Simulation summary

The (100) surface of BaCuBiAs (P4/nmm) (10.9 Å film) was studied in HSE (remark: doubtful: it includes the strain energy of another functional's geometry), where its E_surf equals 0.57 J/m².

Within r²SCAN, a neutral missing Ga atom (VGa) in FeCo₂Ga intermetallic (No. 123) (32-atom simulation cell, with respect to the elemental phases) is found to have an energy of formation of 3.15 eV.

the calcium gold aluminum silicide Ca₂Au₃Al₄Si₂ (No. 65) was studied in r²SCAN, where its near-Fermi-level density of states (DOS, window half-width ≈ 0.4 eV) equals 0.304 states/eV per atom.

Within HSE, Sn₂GeSi(001) (No. 11) (hydrogen-terminated film, 14.0 Å thick) is found to have a computed energy band gap of 1.01 eV.